Simulation summary

ZnTe (F-43m) / r²SCAN+rVV10 / net magnetic moment 0.00 μB per atom
Nowotny–Juza LiCdAs / r²SCAN / volume 20.6 Å³ per atom